DFT results

Formula & System & Theory & Remark & Result \\
\hline
interstitial H in amorphous In-Ga-Mg oxide (In:Ga:Mg = 1:1:1) & 154-atom sample no. 1 & HSE06 (relaxed in HSE06) & a learned potential made the glass; not checked against measurements; the RPA puts such levels lower in energy; corrected for the glass's own relaxation & E$_c$ − E(+1/-1) between the ground-state sites of the two charge states (q = -1: hydride only) -0.60 eV; (+1/-1) charge transition level below the conduction band minimum, between the most stable site of each charge state 0.02 eV \\
α-cristobalite SiO2(101) with 4.9 single silanols per nm² & reaction O-Co(MeCp)* + H2O → O-Co(OH)* + MeCpH (co-reactant's ligand exchange; following O-H* + Co(MeCp)2 → O-Co(MeCp)* + MeCpH; the grafted Co is bonded to one O and one OH of the surface), 1.63 nm² cell & RPBE//r²SCAN+rVV10 & not checked against measurements; the reference surface relaxed to a lower form & E$_{ads}$ before reaction (negative = bound) -0.68 eV; energy change on going from the separated reactants to the separated products 0.25 eV; ΔE$_{rxn}$ from the separated reactants to the separated products, at the most favourable site found 0.31 eV; reaction energy to the adsorbed product state, referenced to the separated reactants, before desorption 0.01 eV; energy required to desorb the gaseous product 0.25 eV \\